Simulation summary

[transition-state theory on HSE06-D3(BJ)//r2SCAN+rVV10] a-SiO2 (4.1 OH/nm²), HfI4 adsorbed on a full inhibitor layer of acetic acid (bound by AcOH + OH* → C2H3O2* + H2O; 3.4 per nm²), 1.45 nm² cell (remark: not checked against measurements; one patch of a glass that a learned potential made; the slab has a lower form; with estimated vibrations): Arrhenius activation energy of molecular desorption at 250 °C = 1.66 eV, 150 °C rate constant for desorption as the intact molecule, as log10(k/s⁻¹) = -2.1, 250 °C rate constant for desorption as the intact molecule, as log10(k/s⁻¹) = 1.7, 350 °C rate constant for desorption as the intact molecule, as log10(k/s⁻¹) = 4.2
[transition-state theory on HSE06-D3(BJ)//r2SCAN+rVV10] a-Si3N4 surface bearing 4.3 NH2 groups and 4.3 NH groups per nm², tricarbonyl(trimethylenemethane)ruthenium adsorbed on a full inhibitor layer of HCOOH (bound by HCOOH + NH2* → CHO2* + NH3; 4.3 per nm²), 1.16 nm² cell (remark: not checked against measurements; one patch of a glass that a learned potential made; the slab has a lower form; with estimated vibrations): Arrhenius activation energy of molecular desorption at 250 °C = 0.54 eV, 150 °C rate constant for desorption as the intact molecule, as log10(k/s⁻¹) = 11.1, 250 °C rate constant for desorption as the intact molecule, as log10(k/s⁻¹) = 12.4
[transition-state theory on optB88-vdW//r2SCAN+rVV10] bare W(110), Mo(CO)6 adsorbed on a full inhibitor layer of 1,2,4-triazole (bound by triazole → C2H3N3*; 2.7 per nm²), less one molecule per cell,, 1.48 nm² cell (remark: not checked against measurements; with estimated vibrations): Arrhenius activation energy of molecular desorption at 250 °C = 4.34 eV, 150 °C rate constant for desorption as the intact molecule, as log10(k/s⁻¹) = -32.2, 250 °C rate constant for desorption as the intact molecule, as log10(k/s⁻¹) = -22.3, 350 °C rate constant for desorption as the intact molecule, as log10(k/s⁻¹) = -15.6